DFT results

| Compound | Space group | Case | Theory | Remark | Result |
|---|---|---|---|---|---|
| AlCuMg2 | P63/mmc, #194 | - | DFT-PBEsol | without LO-TO splitting | maximum zone-center phonon frequency (no LO-TO splitting) 317 cm-1 |
| ordered Hf0.5Ti1.5CN(110) surface | P4mm, #99 | 10.9 Å film | MS1 | - | D(E) averaged from about 0.2 eV below to about 0.2 eV above E_F 0.259 states/eV per atom |
| PtTiHfS6 | P3m1, #156 | neutral antisite Hf on the Pt sublattice, 36-atom cell | HSE06+D3 | - | calculated widest DOS gap near the Fermi level E_F 1.091 eV; calculated HOMO-LUMO energy gap ΔE_HL 1.091 eV |
| Mg5Cu | - | (10-10) film, about 9 Å thick ({11-20} on the underlying hexagonal axes), with Zn for the outermost Mg | DFT (r2SCAN) | doubtful | D(E) averaged from about 0.2 eV below to about 0.2 eV above E_F 0.389 states/eV per atom |
| WSrBa2O6 | C2/m, #12 | Se dopant on an O site (5-fold site), 1 in 24 | DFT-PBEsol | - | calculated widest DOS gap near the Fermi level E_F 2.405 eV; calculated HOMO-LUMO energy gap ΔE_HL 2.405 eV |
| KCl2 | C2/m | (001) surface, 8.8 Å film | DFT-PBEsol | - | electron affinity (EA) 4.54 eV |
| LiPtLa2In4 | Pm, #6 | - | hybrid DFT (HSE06) | - | D(E) averaged from about 0.4 eV below to about 0.4 eV above E_F 0.471 states/eV per atom |
| GaSc5N6 | C2/m, #12 | neutral Sc vacancy defect (site 1 of 3), 36-atom cell, from the pure elements | DFT-PBEsol | doubtful | formation energy 9.42 eV |
| FeMoV2(110) surface | Fm-3m, #225 | 8.3 Å film | DFT (r2SCAN) | - | mean NN distance 2.451 Å; film thickness (nucleus to nucleus) 6.312 Å; separation of the closest pair of atoms 2.372 Å |
| CuP2BiSe6 | R-3, #148 | ultrathin sheet, 2 layers | vdW-DF-cx | - | electron affinity (EA) 4.13 eV |
| Hf4C2AsTe(11-20) surface | P-6m2, #187 | 5.1 Å film | DFT-PBEsol | - | work function φ 3.97 eV |
| BiIn2Ti5 | I4/mmm, #139 | - | DFT (r2SCAN) | - | volume 18.8 Å^3/atom |